crystal & space group & system & functional & remark & result \\
\hline
bare monoclinic HfO₂(001) substrate & - & ordered monolayer of the sulfonic acid C10H5F17O3S (R-SO3H → RSO3* + H*, R = 1H,1H,2H,2H-perfluorodecyl, H* on a surface anion), grafting density 2.53 molecules/nm², 2 per simulation cell & BEEF-vdW on rev-vdW-DF2 geometries & not checked against measurements; the surface may rebuild to a lower form; includes a rearrangement of the surface & ΔE_rxn per molecule (vs uncoated surface + gas, negative if favourable) -3.28 eV \\
polar Pca2₁ orthorhombic ZrO₂ & - & (011)-oriented film under +2% epitaxial (biaxial) strain, coherent switching in which polar and spacer layers interchange & r2SCAN+rVV10 & - & anion switching displacement relative to the cations (mean) 0.533 Å; path-averaged effective charge of an anion -1.94 e \\
non-crystalline GeSe₂ & - & one Xe atom, in the limiting constriction of one cell, whose centre lies 2.23 Å from the nearest atom of the undistorted network, shortest contact 3.33 Å for Xe···Se & r2SCAN on r2SCAN+rVV10 geometries & not checked against measurements; a learned potential made the glass; what the saddle joins is unconfirmed; counted from a lower form of the glass; the top is approximate, as no saddle converged & activation energy for permeation, from the gas phase to the top of the easiest path through the glass 2.02 eV; activation energy for diffusion, from the most stable site to the top of the easiest path through the glass 1.82 eV \\
La/V co-doped tetragonal HfO₂ (P42/nmc) with 3.12% La and 3.12% V on the cation sites & - & 0 GPa, Hf₃₀LaVO₆₄ quasirandom supercell, single configuration & r2SCAN+rVV10 & the tetragonal cell is distorted, and is tetragonal only on average & mean La charge state from Bader partitioning, positive for electron loss 2.15 e; mean Hf charge state from Bader partitioning, positive for electron loss 2.73 e; mean V charge state from Bader partitioning, positive for electron loss 2.31 e; mean O charge state from Bader partitioning, positive for electron loss -1.35 e \\
dissociation of adsorbed SiH₄ into SiH₃* and H* on the Ru/Si-terminated (110) surface of CsCl-type RuSi at an extra Si precoverage of 14.4 nm⁻² & - & simulation cell of 0.97 nm² in the surface plane & rev-vdW-DF2 & the surface itself rearranges & dTS(Si-H), breaking bond 1.71 Å; imaginary frequency of the transition state (magnitude, rigid slab) 414 cm-1; net adsorbate charge at the transition state from Bader analysis -0.24 e; ZPE difference between transition state and initial state -0.08 eV \\
alpha-quartz SiO2 & P3221 & N on O's site next to interstitial Na, charge +1, spin 1/2, about C1 symmetry, nucleus: Si with 3 O at 1.60 to 1.61 Å and 1 N at 1.73 Å, 1.73 Å from the atom with the most spin & r2SCAN on HSE06 geometries & the isotropic part lacks core polarization & ²⁹Si isotropic hf coupling (Axx + Ayy + Azz)/3 38.2 MHz; b(²⁹Si) (A∥ = a + 2b) -0.66 MHz \\
gas-phase TS for protolytic formation of SiHBrCl₂ from SiH₂Cl₂ and HBr with release of H₂ & - & on the singlet potential energy surface & ωB97X-D3(BJ) & - & breaking silicon–hydrogen bond distance 1.68 Å; Si-H Mayer bond order (breaking bond) 0.44; breaking hydrogen–bromine bond distance 1.84 Å; H-Br Mayer bond order (breaking bond) 0.28; Si-Br distance (forming bond) 2.61 Å; Mayer bond order of the incipient Si···Br bond 0.64 \\
amorphous In-Ga-Zn-O (In:Ga:Zn = 3:1:1) & - & O atom (bonded to 1 In, 1 Ga and 2 Zn; to 1 In, 1 Ga and 1 Zn without the defect; 3.18 Å from the defect) at interstitial H (charge +1; as a hydroxyl; nearest metals Ga at 2.4 Å, In at 2.6 Å, In at 2.7 Å, Zn at 2.8 Å and In at 3.0 Å) & LAK on r2SCAN geometries & such values missed their lab check; a learned potential made the glass & oxygen-17 quadrupolar coupling C_Q -3.72 MHz \\